First-principles data

Task: estimate the HSE06 on r2SCAN geometries result for a Zn atom (bonded to 4 O; 3.53 Å from the defect) at an O vacancy (charge +2; the missing O was bonded to 2 Ga and 1 Zn; nearest metals Ga at 1.9 Å, Zn at 2.2 Å, Zn at 3.3 Å, Zn at 3.5 Å and Zn at 3.5 Å) in a-GaZnO (Ga:Zn = 1:5) (remark: such values missed their lab check; a learned potential made the glass; includes a lasting rearrangement of the glass; the sign means little, as η is near 1).
Answer: quadrupole coupling C_Q of ⁶⁷Zn -22.8 MHz

Task: estimate the DFT-r2SCAN result for a Zn atom (bonded to 4 O; 2.10 Å from the defect) at an O vacancy (charge +2; the missing O was bonded to 1 In, 1 Ga and 1 Zn; nearest metals Ga at 2.1 Å, Zn at 2.1 Å, In at 2.2 Å, Ga at 3.1 Å and Ga at 3.3 Å) in amorphous indium gallium zinc oxide with an atomic ratio of In:Ga:Zn = 3:2:1 (remark: such values missed their lab check; a learned potential made the glass).
Answer: quadrupole coupling C_Q of ⁶⁷Zn 23.6 MHz and field-gradient asymmetry η 0.87

Task: estimate the HSE06 on r2SCAN geometries result for a Zn atom (bonded to 4 O; 2.86 Å from the defect) at interstitial H (charge -1; as H on metal; nearest metals In at 1.8 Å, In at 1.9 Å, Zn at 2.9 Å, In at 3.0 Å and In at 3.2 Å) in a-InZnO (In:Zn = 2:1) (remark: such values missed their lab check; a learned potential made the glass; usually not the lowest form at this charge).
Answer: quadrupole coupling C_Q of ⁶⁷Zn -24.0 MHz

Q: What does DFT-r2SCAN give for a Zn atom (bonded to 4 O at 1.87 to 2.02 Å) in amorphous indium gallium zinc oxide with an atomic ratio of In:Ga:Zn = 1:2:1 (pristine structure from quench run 8) (remark: such values missed their lab check; a learned potential made the glass)?
A: The quadrupole coupling C_Q of ⁶⁷Zn is -22.4 MHz and the field-gradient asymmetry η is 0.77.